Calculated properties

With r2SCAN meta-GGA, we obtain for the (331) surface of ZrRh2Cd in Fm-3m a surface energy of 1.92 J/m².
Calculations on Ag1 B26 N27 in #8 with r²SCAN+rVV10 yield a largest atomic moment of 0.28 μB, a magnetisation of 0.00 T and a lead of parallel spins over the best other order of -64 meV per magnetic atom.
With HSE06 hybrid DFT, we obtain for Co1 O1 Se1 Sr1 in #186 a calculated least direct gap of 3.20 eV.
With r2SCAN meta-GGA, we obtain for a neutral Sr vacancy in SrCa(O2)2 in C2/m a change of the net moment by a vacancy of 2 μB.